Calculated properties

harmonic transition-state theory on optB88-vdW//rev-vdW-DF2 predicts that the elementary step NH3* + Br* ⟶ NH2* + HBr* on Br-precovered Mo(321) at 6.3 Br per nm² (1.11 nm² cell) (remark: the same calculation in rev-vdW-DF2 missed its lab check on clean surfaces' barriers; the layer rearranges into a higher form than its reference, and a lower one may exist) has a common logarithm of the rate constant of the forward reaction in s⁻¹ per site, at 200 °C and unit coverages of -3.8, a common logarithm of the rate constant of the forward reaction in s⁻¹ per site, at 300 °C and unit coverages of -0.9 and a common logarithm of the rate constant of the forward reaction in s⁻¹ per site, at 400 °C and unit coverages of 1.1.

harmonic transition-state theory on optB88-vdW//rev-vdW-DF2 predicts that the reaction Ru(C2H5)Cp(CO)2* → Ru(C2H5)(CO)2* + (Cp)* on Ru(10-15) precovered with 11.8 H per nm² (1.69 nm² cell) (remark: the same calculation in rev-vdW-DF2 missed its lab check on clean surfaces' barriers; the barrier may be too high, as the path starts above the reactants' lowest state; DFT didn't follow the whole path; may be too fast, as any rise to the separated fragments isn't counted) has a log10(k1/s⁻¹), forward step, T = 200 °C of 1.4, a log10(k1/s⁻¹), forward step, T = 300 °C of 3.4, a log10(k1/s⁻¹), forward step, T = 400 °C of 4.8 and a log10 of the probability of reaction per impinging gas molecule at 300 °C, provided the layer does not block it of -0.1.

harmonic transition-state theory on RPBE//rev-vdW-DF2 predicts that the reaction Ir(acac)(CO)2* + O* → Ir(acac)(CO)* + CO2* on Ir(100) (acac: acetylacetonate) (remark: only an estimate, as no saddle converged) has a common logarithm of the rate constant of the forward reaction in s⁻¹ per site, at 200 °C and unit coverages of -0.9, a common logarithm of the rate constant of the forward reaction in s⁻¹ per site, at 300 °C and unit coverages of 1.4, a common logarithm of the rate constant of the forward reaction in s⁻¹ per site, at 400 °C and unit coverages of 3.0 and a log10 kb (s⁻¹ per site, unit coverages) at 300 °C of 6.4.

harmonic transition-state theory on RPBE//rev-vdW-DF2 gives the reaction BH2N(C(CH3)(NCH3))(CH3)* → Me-amd* + BH2* on Rh(111) (Me-amd: N,N'-dimethylacetamidinate) (remark: a lower, chelated state may have been missed) a log10(k1/s⁻¹), forward step, T = 200 °C of 5.4, a log10(k1/s⁻¹), forward step, T = 300 °C of 6.8 and a log10(k1/s⁻¹), forward step, T = 400 °C of 7.9.